DFT results

Ta3Ti3In2 (space group I4mm) by optB88-vdW (remark: doubtful: it includes the strain energy of another functional's geometry) → energy of mixing from Ti3In and Ta3In in the P4/mmm structure 77.45 meV/atom